decomposition CH$_3$CHCH* → CH$_2$CHCH* + H* over Si-terminated IrSi(011), indexed with b < a < c by harmonic transition-state theory on r2SCAN+rVV10//rev-vdW-DF2 (remark: the same calculation in rev-vdW-DF2 missed its lab check on barriers) => log10 of the forward rate coefficient in s⁻¹ at 200 °C 3.4, log10 of the forward rate coefficient in s⁻¹ at 300 °C 5.1, log10 of the forward rate coefficient in s⁻¹ at 400 °C 6.4, log10 of the backward rate constant in site⁻¹ s⁻¹ at 300 °C and unit coverages 1.6
N-covered Cu(111) at a coverage of 18.2 N atoms/nm², starting from the clean surface, reaction 1/2 N2(g) → N(surface), 0.66 nm² slab cell by RPBE//r2SCAN+rVV10 (remark: r2SCAN+rVV10 missed its lab check; a rebuilt layer, which a real surface needn't reach) => avg. reaction energy, zero to current coverage 1.60 eV, average ΔE of reaction over the coverage range from 13.7 per nm² to the present coverage 1.85 eV
monoclinic CoGe (C2/m, monoclinic), r²SCAN geometry, b < c < a setting by LAK + Boltzmann transport with a constant relaxation time (remark: the same calculation in r2SCAN missed its lab check on Hall coefficients for a constant mean free path; so anisotropic that a polycrystal's value can lie far from the mean) => ordinary Hall effect (OHE) coefficient averaged over orientations at 295 K (weak field, negative for electrons) 0.205 ×10⁻¹⁰ m³/C
interstitial C at the metastable form of the coincidence interface of C54 TiSi2(001) with N-terminated wurtzite AlN(000-1), most stable site, one solute atom per 0.79 nm², matched at 4:9 surface cells, rotated by 0.1°, AlN strained by 2.5% and 1.9%, with a the shortest axis and c the longest by r2SCAN (remark: an idealized interface, with no sites tried inside the AlN; the clean interface may be only metastable) => d$_{min}$(C-Si) at the C solute 1.85 Å, d$_{min}$(C-Ti) at the C solute 2.07 Å, Bader charge on the C solute atom -2.29 e, V$_{Vor}$(C solute) 10.9 Å3
amorphous InGaZnO$_4$ with 6.9×10¹⁴ OH/cm², bis(ethylcyclopentadienyl)ruthenium adsorbed on a full inhibitor layer of butanethiol (bound by BuSH + OH* → C4H9S* + H2O; 5.2 per nm²), less one molecule per cell,, in-plane cell area 1.16 nm² by r2SCAN+rVV10 (remark: not checked against measurements; one patch of a glass that a learned potential made; the slab has a lower form) => E$_{ads}$ of the molecule (negative = bound) -0.70 eV
amorphous InZnO_x (In/Zn = 1/1), 36 Zn atoms, undefected host, quenched structure no. 1 by r2SCAN (remark: not checked against measurements; a learned potential made the glass) => site-to-site standard deviation of the initial-state zinc 1s core-level shift 0.19 eV, most negative initial-state Zn 1s XPS chemical shift from the mean binding energy -0.39 eV, ΔBE_max(Zn 1s) (initial-state approximation, referenced to the site average) 0.38 eV
SiC (P6$_3$mc, hexagonal), Bi on Si's site at the quadruple Shockley stacking fault (4,4) on (0001), 4H stacking, Zhdanov indices ordered towards the Si face, total charge +1 e by r2SCAN (VASP) (remark: not checked against measurements; uncertain by about 0.01 eV from the potential step across the fault) => segregation energy (on the site nearest the fault plane, negative if bound, from the bulk's hexagonal site, from the side of the polar fault on which the guest's energy is lower) 0.126 eV
short-circuited metal-ferroelectric-metal capacitor of P4mm PbTiO$_3$(001) with RuO$_2$-terminated SrRuO$_3$(001) as the metal, 17 cation planes thick, ending in PbO, cubic perovskite SrRuO3 strained to fit the film, abrupt single-domain model, with Sr in place of all the outermost cations at its top interface, polarized toward the top interface, planes counted from the interface that the polarization points away from by r2SCAN+rVV10 (remark: not checked against measurements) => average cation Bader charge in cation layer 13 1.44 e, average cation Bader charge in cation layer 14 2.32 e, average cation Bader charge in cation layer 15 1.43 e, average cation Bader charge in cation layer 16 2.28 e, average cation Bader charge in cation layer 17 1.62 e
gaseous Ta(NEt2)2, name: bis(diethylamido)tantalum by ωB97X-D3(BJ) => zero-point energy E$_{ZP}$ 7.589 eV
Gd-doped wurtzite GaN with Gd on 8.33% of cation sites, ε = 0% (biaxial), (0001) film, Ga$_{44}$Gd$_4$N$_{48}$ SQS supercell, collective wurtzite-to-wurtzite inversion via the layered-hexagonal geometry by PBEsol (remark: the same calculation in r2SCAN+rVV10 missed its lab check; real films switch at far lower fields) => intrinsic switching field from the maximum slope of the energy path, forward 39.5 MV/cm, ideal coercive field from the steepest point of the switching energy profile, backward 39.5 MV/cm
bare silicon (001) surface with a 2×1 reconstruction, band of the Si-H stretch of SiH bonded to three Si (one mode per cell) at the reacting site after the step PH3(g) → PH2* + H* (at the two atoms of one dimer (bare Si and bare Si)), 2.4 nm² per periodic cell by PBEsol (remark: not checked against measurements; the product may have lower forms; rough, from few k-points) => infrared band strength per cell, summed over the two in-plane axes 18 km/mol
sphalerite (ZnS), H in an interstitial position, lowest-energy structure taken separately for each charge by DD-r2SCAN (remark: not checked against measurements) => charge-state transition level (+1/-1) referenced to the VBM 2.42 eV, shift per unit pressure of the (+1/-1) defect level measured from the valence band edge, E$_T$ − E$_V$ -32 meV/GPa, pressure derivative of the (+1/-1) level depth below the conduction-band minimum 93 meV/GPa